Computed values

When an O atom (bonded to 3 In and 1 Zn; 2.80 Å from the defect) at an O vacancy holding two H (charge 0; as two H on metals; the missing O was bonded to 2 In, 1 Ga and 1 Zn; nearest metals Zn at 1.7 Å, Ga at 2.0 Å, In at 2.8 Å, In at 2.8 Å and In at 3.2 Å) in a-InGaZnO (In:Ga:Zn = 3:2:1) is calculated with DFT (r2SCAN) (remark: such values missed their lab check; a learned potential made the glass; includes a lasting rearrangement of the glass; the sign means little, as η is near 1), the NQCC C_Q for ¹⁷O is 1.89 MHz and the electric field gradient asymmetry parameter is 0.94. When the gas-phase protolysis ScCp2Cl + HCOOH → Sc(HCOO)CpCl + CpH is calculated with transition-state theory with Eckart tunneling on ωB97M-V//ωB97X-D3(BJ) (remark: this method missed its lab check on rates; overstated, as the saddle lies below the reactants), the decadic logarithm of the reaction rate constant in cm³ per molecule per second at 100 °C in the high-pressure limit is -14.4, the decadic logarithm of the reaction rate constant in cm³ per molecule per second at 200 °C in the high-pressure limit is -14.7, the decadic logarithm of the reaction rate constant in cm³ per molecule per second at 300 °C in the high-pressure limit is -14.7 and the decadic logarithm of the reaction rate constant in cm³ per molecule per second at 400 °C in the high-pressure limit is -14.8. When the reaction SiH3N(CH3)2* → SiH2N(CH3)2* + H* on Si-terminated CoSi2(111) precovered with 6.3 CH2CHCH2 per nm² (1.12 nm² cell) is calculated with harmonic transition-state theory on rev-vdW-DF2 (remark: this method missed its lab check on clean surfaces' barriers; the surface itself rearranges; the search may have missed a lower arrangement of the layer; no saddle, and the path may rise further; may be too fast, as any rise to the separated fragments isn't counted), the log10(kf/s⁻¹) at 200 °C is -8.6, the log10(kf/s⁻¹) at 300 °C is -5.3, the log10(kf/s⁻¹) at 400 °C is -2.9 and the common logarithm of the reaction probability per surface collision from the gas phase at 300 °C, layer blocking not included is -18.4. When a gallium–phosphorus divacancy in zinc-blende GaP (F-43m) (charge 0, atom: P with 3 Ga at 2.31 to 2.33 Å, 2.1 Å from the defect) is calculated with r2SCAN ΔSCF (remark: such values missed their lab check, which had only other elements; one k-point can split like atoms by about 0.3 eV), the P 2p core-level shift (CLS) referenced to the ideal bulk crystal is -0.93 eV, the initial-state P 2p binding-energy shift with respect to the pristine crystal is -0.92 eV and the final-state contribution to the P 2p core-level shift relative to the perfect crystal is -0.01 eV. When one gallium atom incorporated on the nickel sublattice of NiSi at 0.1 Å below the Ni/Si-terminated (010) face (indexed with b < a < c, Ga off-site after relaxation) is calculated with r2SCAN+rVV10 on rescaled rev-vdW-DF2 geometries (remark: the same calculation in rev-vdW-DF2 missed its lab check on pure metals), the substitution energy ΔE_sub (Ga source: GaH3 gas minus 3/2 H2, Ni sink: bulk ferromagnetic Ni) is -1.20 eV and the impurity segregation energy, E(this site) − E(same site type 5.0 Å deep) is -2.17 eV. We ran transition-state theory on RPBE//r2SCAN+rVV10 on the reaction SiH2Cl* → SiHCl* + H* (decomposition of an adsorbed fragment; the group's H moves to a surface Ge atom that is three or more bonds from its site, and its Si atom bonds to a surface Ge atom that is two bonds from its site) at the two atoms of one dimer (Ge-SiH2Cl and Ge-Cl) on otherwise clean Ge(001)-2×1 (2.56 nm² cell) (remark: r2SCAN+rVV10 missed its lab check on barriers; a higher saddle may lie on the way; a state with two lone dangling bonds may have a lower, spin-polarized form; other bonds change too; the reference surface relaxed to a lower form) and found that its log10(k/s⁻¹) at 300 °C is 1.9, its log10(k/s⁻¹) at 400 °C is 3.6 and its log10(k/s⁻¹) at 500 °C is 4.8. We ran r2SCAN+rVV10 on the reaction O-H* + (O)2MoCl3* → (O)3MoCl2* + HCl (later ligand exchange; following O-H* + MoCl5 → O-MoCl4* + HCl and then O-H* + O-MoCl4* → (O)2MoCl3* + HCl; the grafted Mo is bonded to two O and one OH of the surface) on hydroxyl-covered α-Al2O3(0001) surface bearing 15.3 bridging OH groups nm⁻² (lateral cell area of 1.37 nm²) (remark: this method missed its lab check on barriers; a higher saddle may lie on the way) and found that its activation energy barrier (Ea) is 0.64 eV, its activation energy of the reverse reaction starting from the adsorbed products is 0.07 eV and its maximum uphill energy along the full pathway through desorption, from any state to any later one is 1.11 eV. When AlCTi2 (P63/mmc) (MAX phase, shear system (0001)[2-1-10], all other stress components held at zero) is calculated with DFT (r2SCAN), the true shear stress at a shear strain of 1.4% is 1.66 GPa, the true shear stress at a shear strain of 3.5% is 4.08 GPa, the true shear stress at a shear strain of 7% is 7.63 GPa, the true shear stress at a shear strain of 10.5% is 10.2 GPa, the true shear stress at a shear strain of 12.2% is 11.0 GPa and the true shear stress at a shear strain of 14% is 11.3 GPa. We ran optB86b-vdW on r2SCAN geometries on Ir migration by the vacancy mechanism in MoP (P-6m2) (on P's site, paired with a vacancy of P) (remark: not checked against measurements; an upper bound; activation energies built on it missed their lab check) and found that its migration energy in the (001) plane is 1.90 eV, its Em (3D), upper bound is 3.57 eV and its peak energy of the highest impurity–vacancy exchange step, measured from the most strongly bound impurity–vacancy pair is 1.29 eV. When diffusion of the interstitial O along the (112)[1-10] symmetric tilt grain boundary in θ-CuAl2 is calculated with DFT-PBEsol (remark: not checked against measurements), the segregation energy relative to the same defect in bulk CuAl2 (negative = favourable) is -0.15 eV. We ran hybrid DFT (HSE06) on a defect pair of nitrogen incorporated on the oxygen sublattice and scandium incorporated on the hafnium sublattice in ordered Hf0.5Zr0.5O2 (Pc) (ordered phase of the alloy, minimum-energy defect configuration at each q) (remark: its two charges lie on unlike sites or axes; not checked against measurements) and found that its (1+/0) donor level above the valence band is 2.07 eV, its d(ET − EV)/dp, +1/0 level is -2 meV/GPa and its ∂(E_CBM − ε(+1/0))/∂P is 13 meV/GPa. When Y on Sn's site in rutile SnO2 (P42/mnm) (net spin 2 μB at charge +1 and 1 μB at charge 0) is calculated with DD-r2SCAN (remark: such values missed their lab check), the vertical emission energy for radiative electron capture at charge state +1 is 1.62 eV and the vertical photoionization energy for hole emission from charge state +1 is 2.37 eV. When a silicon interstitial in stibnite S3Sb2 is calculated with hybrid DFT (HSE06) (remark: a lower state may be missing; this method missed its lab check), the (4+/2+) transition level above the valence band is 0.84 eV, the (4+/2+) transition level below the conduction band is 1.00 eV, the (2+/0) transition level above the valence band is 1.47 eV and the (2+/0) transition level below the conduction band is 0.37 eV. We ran hybrid DFT (HSE06) on cadmium incorporated on the silicon sublattice in alpha-quartz O2Si (charge +2, spin 2, about C2 symmetry, nucleus: Cd with 4 O at 2.12 to 2.13 Å, part of the defect, 2.12 Å from the atom with the most spin) (remark: a lower, rearranged state exists; the ground state is unsure; the isotropic part lacks core polarization) and found that its smallest-magnitude principal value of the ¹¹¹Cd hyperfine tensor is 110 MHz, its ¹¹¹Cd principal hyperfine coupling of intermediate magnitude is 115 MHz and its cadmium-111 principal hyperfine constant largest in magnitude is 121 MHz. We ran rev-vdW-DF2 on the band of the bend of NH bonded to two Si (mixed with the bend of CH bonded to two C and Ru; 2 modes per cell) at the reacting site after the step N-H* + Ru(EtCp)(dmpd) → N-Ru(EtCp)* + Hdmpd (dmpd = 2,4-dimethylpentadienyl) on (0001) surface of β-Si3N4 bearing 6.0 NH2 and 6.0 NH per square nanometer (A_cell = 1.5 nm²) (remark: such values missed their lab check in r2SCAN+rVV10; the product may have lower forms) and found that its harmonic band position averaged over modes with intensities as weights is 1182 1/cm. We ran DFT (r2SCAN) on near-interface V_O in a HfO2/SiO2/Si(110) heterostructure (0.3 Å into the amorphous SiO2 from interface 2, the first interface of SiO2 with HfO2, at a site bonded to 1 Hf + 1 Si, Fermi level at the VBM of Si, against O2 molecules) (remark: one site in one model; includes a wider rearrangement of the stack; not converged with the cell's size; not checked against measurements) and found that its formation energy of the defect with charge q = +2 is 3.79 eV. When an N atom (bonded to 3 H, and to Ti of the surface) of intact adsorbed NH3 on bare (101) surface of anatase TiO2 (adsorbed at an areal density of 0.86/nm²) is calculated with HSE06 ΔSCF on r2SCAN+rVV10 geometries (remark: not checked against measurements), the nitrogen 1s core-electron binding energy shift (ΔCEBE) from N bonded to 3 H in gaseous NH3 is 0.44 eV. When As on Si's site next to F on C's site in 4H-SiC (P63mc) (4H polytype, charge +1, spin 1/2, on the hexagonal site of Si and the quasi-cubic site of C, about C1 symmetry, nucleus: Si with 3 C at 1.86 to 1.88 Å, with the most spin) is calculated with DD-PBE0 on HSE06 geometries, the net spin within the atom's Voronoi cell is 0.414 electrons. When the reaction O-H* + Si2Cl6 → O-Si(SiCl3)Cl2* + HCl (first ligand exchange; SiCl3 = trichlorosilyl) on TiN(111) terminated by a full O layer occupying the next N lattice sites, with one O in three bearing H (lateral cell area of 0.93 nm²) is calculated with r2SCAN+rVV10 (remark: not checked against measurements), the adsorption energy prior to reaction, negative for binding is -0.72 eV, the reaction energy from separated reactants to separated products is -0.40 eV, the reaction energy at the most stable site found, from separated reactants to separated products is -0.51 eV, the ΔE_rxn from the separated reactants to the adsorbed products, prior to desorption is -0.88 eV and the ΔE_des of the gaseous product is 0.49 eV. We ran DFT (r2SCAN) on Sc,Mo-codoped polar orthorhombic Hf0.5Zr0.5O2 (Pca2₁) with 12.5% Sc and 6.25% Mo on the cation sites (stress-free, one Hf13Zr13Sc4Mo2O64 SQS, homogeneous ferroelectric reversal, oxygen shifting across the cation planes via the Pbcm phase) (remark: the same calculation in r2SCAN+rVV10 missed its lab check; real films switch at far lower fields) and found that its intrinsic coercive field for forward switching, from the steepest slope of the energy path is 17.5 MV/cm and its intrinsic coercive field from the maximum slope of the switching path, backward is 17.2 MV/cm. When Au on Mg's site in MgO (Fm-3m) (charge -1, atom: Mg with 6 O at 1.93 to 2.12 Å, 4.3 Å from the defect) is calculated with DFT (r2SCAN), the Mg Bader charge q (ground state) is 1.66 e and the Bader charge difference Δq of Mg (defective minus pristine crystal) is -0.01 e. We ran DFT (r2SCAN) on BeTe (F-43m) (in tension along [111], other stresses relaxed) and found that its lateral strain normal to both the tensile axis and [1-10] at 15% elongation is -1.3 %. We ran r2SCAN+rVV10//rev-vdW-DF2 on SiH3Cl* → SiH3* + Cl* on NbSi2(10-12), Si-terminated, 7.8 CH3O nm⁻² precoverage (lateral cell area: 1.53 nm²) (remark: the same calculation in rev-vdW-DF2 missed its lab check on clean surfaces' barriers; the saddle has no imaginary mode on a rigid slab; the surface itself rearranges; the layer rearranges into a higher form than its reference, and a lower one may exist; the barrier may be too low, as DFT didn't follow the whole path) and found that its apparent activation energy relative to the gas-phase reactant is 1.63 eV. We ran LAK on r2SCAN geometries on an O atom (bonded to 1 Ga and 2 Zn; 2.60 Å from the defect) at an O vacancy holding one H (charge -1; as H on metal; the missing O was bonded to 1 Ga and 3 Zn; nearest metals Zn at 1.8 Å, Zn at 1.9 Å, Ga at 2.3 Å, Zn at 2.4 Å and Zn at 3.3 Å) in non-crystalline Ga-Zn oxide of metal composition Ga:Zn = 1:2 (remark: such values missed their lab check; a learned potential made the glass; metals trap two of the electrons, and in HSE06 such forms are almost never as stable as charge +1; includes a lasting rearrangement of the glass) and found that its NQCC C_Q for ¹⁷O is 4.70 MHz.